Calculated properties

According to rev-vdW-DF2, monoclinic ordered W0.5Mo0.5O3 [Pm] (biaxially strained by +3.6% in the (001) plane, cell otherwise fixed) has a theoretical lowest direct band-gap energy E_dir of 2.622 eV. At the PBE level, WZr3Si4 [Pm] shows a mean distance between the zirconium site and the 7 closest atoms of 2.751 Å.